Calculated properties

crystal  space group  case  method  energy of substitution [eV]
trigonal WMoN$_2$  P3m1  S$_\text{N}$ (site 3 of 4), substituted fraction x = 1/16  DFT (PBEsol)  1.90